SiO2 on polar 4H-SiC surfaces, O atom (bonded to 1 H at 1.02 Å and 2 Si at 1.76 to 1.81 Å; bonded to the added H; 2.7 Å into the amorphous SiO2 from the interface at the Si face (0001) of 4H-SiC) at an O vacancy with added 2 H (charge +2; 1.2 Å into the amorphous SiO2 from the interface at the Si face (0001) of 4H-SiC) in a stack / PBEsol ΔSCF on HSE06 geometries (remark: atoms' shifts narrowly missed their lab check; one small model of the interface; the passivant doesn't stay bonded at the defect) / O 1s core-level shift relative to the same atom in the defect-free structure: 2.64 eV / O 1s ΔBE, initial-state part (with defect minus without, same atom): 2.98 eV / screening part of the defect-induced O 1s core-level shift (same atom, with vs. without the defect): -0.34 eV
Ge, substitutional Fe atom (FeGe), at the measured lattice, charge -2, spin 2, about D2d symmetry, nucleus: Ge with 1 Fe at 2.40 Å and 3 Ge at 2.44 to 2.45 Å, 2.4 Å from the atom with the most spin, mean of 4 alike / PBEsol on HSE06 geometries (remark: another electronic state than HSE06's; the isotropic part lacks core polarization) / isotropic component of the germanium-73 hyperfine tensor: -4.67 MHz / b(⁷³Ge) (hyperfine tensor with A∥ = a + 2b): -0.31 MHz
β-Si3N4(0001) with 6.0 NH2/nm² and 6.0 NH/nm², band of the antisymmetric C-H stretch of CH2 bonded to two C (one mode per cell) at the reacting site after the step Ru(chd)(CO)3 → Ru(chd)(CO)2* + CO (chd = 1,3-cyclohexadiene), cell area 1.5 nm² / GGA-PBEsol (remark: the product may have lower forms) / mean length of the bonds involved in the stretch: 1.107 angstrom
ZnSe, vacancy–Li complex (VSe–LiZn), ground-state structure at each charge state q / DD-r2SCAN (remark: not checked against measurements) / lowest diagonal component of the elastic dipole tensor in its principal axes, for charge state +1 and a Fermi level at the valence band edge (positive if it swells the crystal): 5.7 eV / intermediate principal value of the elastic dipole tensor (positive = expansive) for charge state +1, Fermi level at the VBM: 8.1 eV / maximum eigenvalue of the elastic dipole tensor P_ij for q = +1 and E_F = E_VBM (positive = expansive): 8.1 eV
reaction 2 MoOCl4(g) + B2H6(g) → Mo(s) + MoO2Cl2(g) + 2 BCl3(g) + 3 H2(g) / rev-vdW-DF2 (remark: this method missed its lab check, putting depositions too far uphill) / reaction energy (electronic): -1.70 eV / reaction free energy at 200 °C with each gas at 1 bar: -3.84 eV / reaction free energy at 300 °C with each gas at 1 bar: -4.20 eV / reaction free energy at 400 °C with each gas at 1 bar: -4.57 eV
added Li atom in a-W4N, optimized from starting points in the largest free-volume pockets, avg. over sites / RPBE on r2SCAN geometries (remark: not checked against measurements; a learned potential made the glass) / E_sol (ref. bulk Li): 0.25 eV
Cu (space group Fm-3m), B adatom on the (111) surface, stepped (557) face without reconstruction, close-packed A ledges with square microfacets, 12.4 Å terrace width, one B adatom per 7.6 Å of ledge, sitting in an hcp hollow halfway across the terrace and binding 3 terrace Cu atoms / GGA-PBEsol (remark: converged only to about 0.04 eV) / work-function shift Δφ with respect to the clean surface: 0.09 eV
transition structure for PtH(CH3)2(PH2) formation from Pt(CH3)2 and PH3 by gas-phase oxidative addition, triplet channel / ωB97X-D3(BJ) / breaking phosphorus–hydrogen bond distance: 1.50 angstrom / MBO of the breaking P–H bond: 0.77 / Pt-P distance (forming bond): 2.43 angstrom / Mayer bond order of the forming Pt-P bond: 0.55 / Pt-H distance (forming bond): 1.89 angstrom / Mayer bond order of the forming Pt-H bond: 0.21
sapphire (Al2O3), Nb replacing Al (NbAl), charge +1, spin 1/2, about C1 symmetry, nucleus: O with 3 Al at 1.86 to 2.03 Å and 1 Nb at 2.09 Å, 2.09 Å from the atom with the most spin / HSE / smallest-magnitude principal value of the ¹⁷O hyperfine tensor: 0.76 MHz / oxygen-17 hyperfine interaction tensor eigenvalue with the middle absolute value: 1.29 MHz / ¹⁷O HFC principal value A_ii (greatest in magnitude): -12.6 MHz / A_iso^core(¹⁷O): 2.29 MHz
Fe_3/α-cristobalite SiO2(101), F coverage 4.9 per nm², putative global minimum, unreacted with the surface / r2SCAN+rVV10 (remark: this method missed its lab check; rests on an intact structure that is metastable against reacting with the surface) / island binding energy per atom with respect to well-separated adatoms (> 0 if bound): 1.56 eV / detachment energy of one atom to an isolated adatom: 2.43 eV / per-atom energy with the bulk metal as zero: 3.14 eV / cluster binding energy per atom with respect to atoms in vacuum (> 0 if bound): 1.75 eV
bare wurtzite ZnO(10-10), etch step F2(g) → 2 F (each on 2 Zn) (F2 breaking its F-F bond), 1.34 nm² cell / HSE06-D3(BJ)//r2SCAN+rVV10 / calculated thin-slab energy gap before the reaction step, taking surface states into account: 2.51 eV / energy of the highest occupied state of the initial slab, referenced to vacuum: -6.72 eV / E_LUMO − E_vac of the slab before reaction: -4.21 eV
[Cu(C6H5N3)(H2O)5]^2+ + C6H5N3 <=> [Cu(C6H5N3)2(H2O)4]^2+ + H2O (aqueous), ligand, in any protonation state: benzotriazole / PBE0-D3(BJ)/SMD//B3LYP-D4 with no outer waters (remark: the same calculation in ωB97M-V/SMD missed its lab check; the method's mean absolute error on like measurements is 10.0 log units; a structure keeps a stray imaginary mode) / log10 of the complex formation constant at 25 °C: 2.4
gaseous Si(OH)(OEt)3, name: triethoxy(hydroxy)silane / binary-encounter-Bethe (BEB) theory on G0W0 levels//ωB97X-D3(BJ) (remark: not checked against measurements) / energy of the electron-impact ionisation cross-section maximum: 80 eV
TiBr4 + CH3SH → Ti(CH3S)Br3 + HBr (gas-phase protonolysis) / ωB97X-D3(BJ) / ΔS_r(T = 298 K, P = 1 bar): 3.3 J/(mol K) / ΔZPE_rxn: -5.3 kJ mol⁻¹
product complex of the gas-phase protonolysis Ta(N(CH3)2)5 + N2H4 → Ta(N(CH3)2)4(NH2NH) + HN(CH3)2, singlet state / PW6B95-D3(BJ)//ωB97X-D3(BJ) (remark: not checked against measurements) / ΔH_298 with respect to the isolated reactants: -53.9 kJ mol⁻¹
IrSi (space group Pnma), Pd replacing Si (PdSi) / RPBE on r2SCAN geometries (remark: not checked against measurements) / dissolution energy of Pd with elemental bulk Pd and Si as reference states: 2.84 eV
ferroelectric orthorhombic HfO2, Sr–Sc complex (SrHf–ScHf), ground-state structure at each charge state q / DD-r2SCAN (remark: not checked against measurements) / lowest diagonal component of the elastic dipole tensor in its principal axes, for charge state -1 and a Fermi level at the valence band edge (positive if it swells the crystal): 14.5 eV / intermediate principal value of the elastic dipole tensor (positive = expansive) for charge state -1, Fermi level at the VBM: 20.1 eV / maximum eigenvalue of the elastic dipole tensor P_ij for q = -1 and E_F = E_VBM (positive = expansive): 25.3 eV
an extra Be atom in fluorosilicate glass (SiOF) with 7% F, charge +2, Fermi level at mid-gap, mean over cells' lowest sites / DD-PBE0 on r2SCAN geometries (remark: not checked against measurements; the glass is a bond-switching model) / E_sol vs. isolated Be atom: -3.55 eV
heavily doped GaAs (F-43m) with 1.56% substitution of As by Sn ([Sn] = 3.4×10²⁰ cm⁻³), periodic dopants in the neutral charge state, lattice vectors of the r2SCAN-relaxed undoped host, spin-orbit effects omitted / r²SCAN (remark: not checked against measurements) / calculated band gap of the pristine host: 0.925 eV
amorphous InGaZnO4 generated with a cooling rate of 3 K/ps, O atom (bonded to 1 In, 1 Ga and 1 Zn; 3.37 Å from the defect) at an O vacancy (charge +2; the missing O was bonded to 2 In and 1 Ga; nearest metals In at 2.0 Å, Ga at 2.1 Å, Ga at 2.5 Å, In at 2.7 Å and Ga at 3.3 Å) / HSE06 on r2SCAN geometries (remark: such values missed their lab check; a learned potential made the glass) / NQCC C_Q for ¹⁷O: 4.55 MHz
TiSi (space group Pnma), Cd on Ti's site / RPBE on r2SCAN geometries (remark: not checked against measurements) / dissolution energy of Cd with elemental bulk Cd and Ti as reference states: 3.73 eV
hexagonal BN, vacancy–O complex (VB–ON), at the measured lattice, charge 0, spin 1, about C2v symmetry, nucleus: B with 3 N at 1.40 to 1.46 Å, 1.4 Å from the atom with the most spin, mean of 2 alike / HSE / ¹¹B quadrupolar coupling constant C_Q: 3.49 MHz / EFG asymmetry parameter η: 0.18 / integrated spin magnetization in the atom's Voronoi volume: 0.003 electrons / l = 0 projected spin population in the atom's PAW sphere: -0.002 electrons / PAW-sphere p spin population of the atom: -0.005 electrons
clean GaAs(110) surface, reaction Be (adatom) + Ga (top layer) → Be (top layer) + Ga (adatom) (incorporation of an adatom), 1.35 nm² surface cell / HSE06-D3(BJ)//r2SCAN+rVV10 (remark: not checked against measurements) / incorporation energy (negative if favorable): -1.19 eV
V_As–2F complex near the Al2O3/As-terminated GaAs(001) interface, at a depth of 0.7 Å in GaAs, measured from interface 1 between its upper As-terminated (001) face and Al2O3 / HSE (remark: one site in one model; this method missed its lab check) / isotropic 75As hyperfine parameter at the most spin-polarized atom in charge state 0: -23.0 MHz
glassy GeSe2, one CO2 molecule, guest stationary in the most stable position of one cell, its centre 3.15 Å from the nearest atom of the empty glass, nearest guest–host pair C–Se at 3.34 Å / r2SCAN+rVV10 (remark: a learned potential made the glass) / q_Bader(molecule): -0.07 e / maximum intramolecular bond distance: 1.170 angstrom / Δr_max of the host atoms: 0.20 angstrom / strain energy stored in the glass: 0.02 eV
thermal ALD of RuAl on Al/Ru-terminated RuAl(110) from Ru(CO)5, then Al(CH3)3, doses: 10 Pa for 2 s then 100 Pa for 10 s, with 5 s purges / a mean-field microkinetic model on rev-vdW-DF2 (worse than guessing on published processes) (remark: this model missed its lab check; growth from the precursor alone may be false; the model has no sink for the precursor's carbon, so any that stays limits growth; saturation is unsure, as dense layers rebuild the surface; no growth of RuAl, with solid C favoured; that may be false, as this functional puts deposition too far uphill) / net Al atom uptake per ALD cycle at 100 °C: 0.00 atoms/nm² / net Ru atom uptake per ALD cycle at 100 °C: 0.00 atoms/nm² / net Al atom uptake per ALD cycle at 200 °C: 0.00 atoms/nm² / net Ru atom uptake per ALD cycle at 200 °C: 0.00 atoms/nm² / net Al atom uptake per ALD cycle at 300 °C: 0.00 atoms/nm² / net Ru atom uptake per ALD cycle at 300 °C: 0.00 atoms/nm²
gaseous SiHFBr2, name: dibromofluorosilane / binary-encounter-Bethe (BEB) theory on G0W0 levels//ωB97X-D3(BJ) (remark: not checked against measurements) / electron-impact TICS at 12 eV: 0.195 Å² / electron-impact TICS at 15 eV: 1.81 Å² / electron-impact TICS at 20 eV: 4.65 Å² / electron-impact TICS at 30 eV: 8.53 Å² / electron-impact TICS at 50 eV: 11.5 Å² / electron-impact TICS at 70 eV: 12.0 Å²
reaction Co(tmeda)Cl2* + BH2* → Co(tmeda)Cl* + BH2Cl* on Co(0001), tmeda: tetramethylethylenediamine / optB88-vdW//rev-vdW-DF2 (remark: this method puts whole depositions too far uphill; a bond is so stretched that an adsorbate may be little more than its pieces; a pose with a barely broken bond is lower) / ΔE_rxn (species adsorbed separately): 0.24 eV
WO3 (space group P2_1/c), Gd replacing W (GdW) / r2SCAN with HSE06 band edges (remark: the host's gap is unsure; the carriers probably lie mostly on the host's atoms; 4f levels left out) / (1-/3-) thermodynamic transition level above the valence band edge: 1.51 eV / (1-/3-) thermodynamic transition level below the conduction band edge: 1.59 eV
nitrogen substituting for oxygen together with added hydrogen near the amorphous Al2O3/amorphous InGa3Zn2O8 interface, d_int = 0.2 Å (in a-InGa3Zn2O8, from interface #1) / HISS (remark: one site in one model; shallow levels aren't counted; the passivant doesn't stay bonded at the defect; includes a wider rearrangement of the stack; a more oxidized form may be more stable; its depth differs with its charge) / stable charge state q at E_F = E_V (amorphous InGa3Zn2O8): 6 e / q at E_F = E_CBM of amorphous InGa3Zn2O8: 0.00 e
Si, substitutional Rh atom (RhSi), uncharged, spin moment 1 μ_B per defect, 1e20 defects per cm³ / r2SCAN + T-matrix and Boltzmann transport (remark: this method missed its lab check; leaves out scattering by the defect's spin or reorientation; rough, as its electronic state depends on the k-points) / mean rate of pure mass-difference scattering of phonons by defects at 1 THz: 0.22 ns⁻¹ / mean rate of pure mass-difference scattering of phonons by defects at 1.5 THz: 1.4 ns⁻¹ / mean rate of pure mass-difference scattering of phonons by defects at 2 THz: 7.0 ns⁻¹ / mean rate of pure mass-difference scattering of phonons by defects at 3 THz: 210 ns⁻¹ / mean rate of pure mass-difference scattering of phonons by defects at 4 THz: 93 ns⁻¹ / mean rate of pure mass-difference scattering of phonons by defects at 6 THz: 55 ns⁻¹
MgO, vacancy–Al complex (VMg–AlMg), net charge -1 e / r²SCAN (remark: such values missed their lab check) / mean initial-state O 1s binding energy shift of 2 atoms at 1.5 Å from the defect centre, relative to the pristine crystal: -0.62 eV / mean initial-state O 1s binding energy shift of 2 atoms at 2.5 Å from the defect centre, relative to the pristine crystal: 0.11 eV / mean initial-state O 1s binding energy shift of 2 atoms at 2.7 Å from the defect centre, relative to the pristine crystal: -1.23 eV / mean initial-state O 1s binding energy shift of 2 atoms at 3.3 Å from the defect centre, relative to the pristine crystal: -0.02 eV / mean initial-state O 1s binding energy shift of 2 atoms at 3.4 Å from the defect centre, relative to the pristine crystal: -1.21 eV